r2SCAN+D3(BJ) gives CdSn<sub>2</sub>O<sub>3</sub> (space group Pmn2<sub>1</sub>, no. 31) a density ρ of 5.747 g/cm^3, a ⟨d<sub>NN</sub>⟩ of 2.065 Å, an a-axis lattice constant of 3.447 Å, a cell parameter along the b axis of 4.579 Å, a unit cell dimension c of 14.57 Å and a mean distance between the cadmium site and the 3 closest atoms of 2.152 Å. PBEsol+DMFT predicts that MoMn2Al5 (space group I4/mmm) (-1.5% uniaxial strain along [100]) has a largest screened d-shell local moment in the paramagnetic phase of 2.281 μB and a largest instantaneous d-shell magnetic moment of 2.780 μB. PET-OMat-S (machine-learned potential) predicts that GaInPAs (space group Pmm2) (at 0.5 GPa) has a volume of 24.9 Å^3/atom. PET-OMat-S (machine-learned potential) predicts that NiAu5In4 (space group C2/m) (remark: without LO-TO splitting) has an ω<sub>max</sub>(Γ) of 188 cm^-1.